Calculations on an In atom (neighbours O at 2.09, 2.15, 2.18, 2.20, 2.25 and 2.26 Å; nearest metal Ga at 2.79 Å; 4.91 Å from the defect) at an O vacancy holding one H (charge 0; as H on metal; the missing O was bonded to 2 In and 1 Zn; nearest metals In at 1.9 Å, In at 2.3 Å, Zn at 2.4 Å, In at 3.2 Å and Zn at 3.3 Å) in amorphous InGaZnO4 of low density (5.53 g/cm³) with r2SCAN (remark: a learned potential made the glass; this form is never the stable one in HSE06) yield a l = 0 component of the spin population in the atom's PAW augmentation sphere of 0.003 electrons, a p contribution to the atom's net spin in its projector augmented-wave (PAW) sphere of 0.000 electrons and a l = 2 spin population in the atom's PAW augmentation sphere of 0.001 electrons.